polar orthorhombic HfO₂ (Pca2₁, orthorhombic), nitrogen incorporated on the oxygen sublattice complexed with fluorine incorporated on the oxygen sublattice (N_O–F_O), charge -1, spin 1/2, on the O site with 3 Hf at a mean 2.10 Å and the O site with 4 Hf at a mean 2.18 Å, about C1 symmetry, nucleus: Hf with 7 O at 2.06 to 2.25 Å, 3.15 Å from the atom with the most spin
functional: PBEsol on HSE06 geometries
remark: hardly checked against measurements for such a metal; this charge is never the stable one; the electron may be partly the host's own; the orbital term is left out, and may be large; the isotropic part lacks core polarization
isotropic ¹⁷⁷Hf hyperfine coupling a: 2.03 MHz
axial ¹⁷⁷Hf hyperfine coupling b (A∥ = a + 2b): 8.28 MHz